| Crystal | Space group | Theory | Effective mass of electrons [m0] |
|---|---|---|---|
| MoN2 | P-6m2 | r2SCAN meta-GGA | 0.64 |